Calculated properties

| crystal | symmetry | system | method | remark | result | experiment |
|---|---|---|---|---|---|---|
| L12-ordered CoPt3 | - | under +2.4% shear between [110] and [001] | DFT-HSE06 | - | mean density of states in a window of roughly ±0.2 eV centred on EF 0.500 states/eV per atom; spin polarization near the Fermi level 0.43 %; maximum local spin moment 2.485 μB; elastic strain energy 3.017 meV atom⁻¹; shear stress τ 2.790 GPa | unstrained CoPt3 (Cu3Au type, Pm-3m): ordered moment = 1.64 μB (for Co, atomically ordered) |
| SrAu2Al | R-3m | - | DFT-HSE06 | - | mean density of states in a window of roughly ±0.2 eV centred on EF 0.372 states/eV per atom; average Fermi velocity 8.899 10⁵ m/s | - |
| Zr3RuPd2Al3 | P-62m | - | DFT (LDA) | - | mean density of states in a window of roughly ±0.2 eV centred on EF 0.803 states/eV per atom | - |
| TaV2SiC4 | P3m1 | biaxial ε∥ = -1%, (10-10) plane | DFT-r2SCAN | - | mean density of states in a window of roughly ±0.2 eV centred on EF 0.575 states/eV per atom; elastic strain energy 2.847 meV atom⁻¹; half-trace of the in-plane stress tensor (compression negative) -3.934 GPa | - |
| HfPd2P2 | P-3m1 | - | r2SCAN+rVV10 | - | mean density of states in a window of roughly ±0.2 eV centred on EF 0.589 states/eV per atom | - |
| ordered Hf1.5Zr0.5Sn | P-4m2 | biaxial ε∥ = -0.5%, (001) plane | DFT-r2SCAN | - | mean density of states in a window of roughly ±0.2 eV centred on EF 0.653 states/eV per atom; elastic strain energy 0.530 meV atom⁻¹; half-trace of the in-plane stress tensor (compression negative) -0.761 GPa | - |
| MoSiN2 | P3m1 | using the MoAlN2 cell parameters | DFT-r2SCAN | - | mean density of states in a window of roughly ±0.2 eV centred on EF 0.168 states/eV per atom; average Fermi velocity 1.316 10⁵ m/s | - |
| Mo3CuAl4 | P4/mmm | - | LDA (VWN) | - | mean density of states in a window of roughly ±0.2 eV centred on EF 0.640 states/eV per atom | - |
| Cd3Sn | P4/mmm | using the In3Sn cell parameters | DFT-HSE06 | doubtful | mean density of states in a window of roughly ±0.2 eV centred on EF 0.492 states/eV per atom; average Fermi velocity 10.72 10⁵ m/s | - |
| Mn2AlSi | I4mm | - | OFR2 | - | mean density of states in a window of roughly ±0.2 eV centred on EF 0.580 states/eV per atom; average Fermi velocity 2.091 10⁵ m/s | - |
| HfRh2Ni | P4/mmm | - | PBEsol+SOC | - | mean density of states in a window of roughly ±0.2 eV centred on EF 1.041 states/eV per atom | - |
| CaNiN | P4_2/mmc | - | DFT (LDA) | - | mean density of states in a window of roughly ±0.2 eV centred on EF 0.437 states/eV per atom | - |
| LaAu2Cu2 | I4/mmm | - | DFT-HSE06 | - | mean density of states in a window of roughly ±0.2 eV centred on EF 0.386 states/eV per atom | - |
| ZrTa3Ga2 | Fmm2 | - | WC | - | mean density of states in a window of roughly ±0.2 eV centred on EF 0.503 states/eV per atom | - |
| CoAuCu | P3m1 | biaxial ε∥ = +3%, (11-20) plane | DFT-PBEsol | - | mean density of states in a window of roughly ±0.2 eV centred on EF 0.976 states/eV per atom; average Fermi velocity 3.345 10⁵ m/s; spin polarization near the Fermi level -68.35 %; maximum local spin moment 1.772 μB; elastic strain energy 18.47 meV atom⁻¹; half-trace of the in-plane stress tensor (compression negative) 7.128 GPa | - |
| Rh5Ni | P4/mmm | +2% strain along [001], no Poisson relaxation | r2SCAN-L | - | mean density of states in a window of roughly ±0.2 eV centred on EF 1.580 states/eV per atom; elastic strain energy 5.348 meV atom⁻¹; uniaxial tensile stress (negative in compression) 6.587 GPa | - |
| L10 NiFe | P4/mmm | under +2.4% shear between [001] and [100] | MS1 | - | mean density of states in a window of roughly ±0.2 eV centred on EF 0.602 states/eV per atom; average Fermi velocity 5.109 10⁵ m/s; spin polarization near the Fermi level -48.59 %; maximum local spin moment 2.793 μB; elastic strain energy 1.998 meV atom⁻¹; shear stress τ 2.530 GPa | unstrained Fe0.5Ni0.5 (alloy, Fm-3m): ordered moment = 2.54 μB (single crystal, for Fe, 300 K, disordered, neutron scattering) |
| Rh2Sn3Pb | Fmm2 | at 6 GPa | DFT-r2SCAN | - | mean density of states in a window of roughly ±0.2 eV centred on EF 0.367 states/eV per atom | - |
| W5Nb3 | P-4m2 | - | DFT (LDA) | doubtful | mean density of states in a window of roughly ±0.2 eV centred on EF 0.843 states/eV per atom | - |
| Ti3AsN | P63/mmc | - | DFT-r2SCAN | - | mean density of states in a window of roughly ±0.2 eV centred on EF 1.059 states/eV per atom | - |
| MgZrRuRh | F-43m | - | DFT-PBEsol | - | mean density of states in a window of roughly ±0.2 eV centred on EF 0.594 states/eV per atom; average Fermi velocity 5.052 10⁵ m/s; Hill-averaged shear modulus GH 74.16 GPa; Hill Young's modulus EH 193.8 GPa; C11 266.5 GPa; C12 116.8 GPa | - |
| IrZnGa | P-62m | - | DFT-r2SCAN | - | mean density of states in a window of roughly ±0.2 eV centred on EF 0.362 states/eV per atom | - |
| Ta3Rh5 | Cmmm | biaxial ε∥ = +1.6%, (001) plane | optB88-vdW | - | mean density of states in a window of roughly ±0.2 eV centred on EF 0.785 states/eV per atom | - |
| Cu2GeS3 | Imm2 | uniaxial strain ε = -2.25% along [010] | TM | - | mean density of states in a window of roughly ±0.2 eV centred on EF 0.083 states/eV per atom | - |
| LaYGaSn | Amm2 | using the LaYGaAl cell parameters | DFT-r2SCAN | - | mean density of states in a window of roughly ±0.2 eV centred on EF 0.763 states/eV per atom; average Fermi velocity 2.892 10⁵ m/s; orientationally averaged unscreened plasma frequency 2.968 eV; directionally averaged resistivity–mean free path product 20.26 10⁻¹⁶ Ω m² | - |
| Ni2CuIn | P4/mmm | - | DFT (LDA) | - | mean density of states in a window of roughly ±0.2 eV centred on EF 0.331 states/eV per atom; average Fermi velocity 4.599 10⁵ m/s | - |
| LaIrAu | P-6m2 | - | GAM | doubtful: it relaxed to a cell whose proportions differ from the given one's by over 8% | mean density of states in a window of roughly ±0.2 eV centred on EF 0.854 states/eV per atom; average Fermi velocity 2.736 10⁵ m/s; C11 113.1 GPa; C12 116.1 GPa; C13 67.46 GPa; C33 38.94 GPa | - |
| VIr | Pm-3m | - | AM05+SOC | - | mean density of states in a window of roughly ±0.2 eV centred on EF 1.653 states/eV per atom; maximum local spin moment 1.129 μB; largest magnitude of the atomic orbital moment μL 0.051 μB | - |
| Ti2Sn | P63/mmc | -3% biaxial strain in the (0001) plane | r2SCAN+SOC | - | mean density of states in a window of roughly ±0.2 eV centred on EF 0.468 states/eV per atom; elastic strain energy 35.00 meV atom⁻¹; half-trace of the in-plane stress tensor (compression negative) -10.98 GPa | - |
| AuSn2Sb | R-3m | - | DFT (LDA) | - | mean density of states in a window of roughly ±0.2 eV centred on EF 0.436 states/eV per atom; average Fermi velocity 9.735 10⁵ m/s | - |
| AlSc3Ru2 | P4/mmm | using the MgSc3Ru2 cell parameters | WC | - | mean density of states in a window of roughly ±0.2 eV centred on EF 0.527 states/eV per atom | - |
| CdO | Fm-3m | +1.6% biaxial strain in the (001) plane, other dimensions held | DFT-PBEsol | - | mean density of states in a window of roughly ±0.2 eV centred on EF 0.243 states/eV per atom; average Fermi velocity 2.219 10⁵ m/s; elastic strain energy 5.966 meV atom⁻¹; half-trace of the in-plane stress tensor (compression negative) 4.644 GPa | - |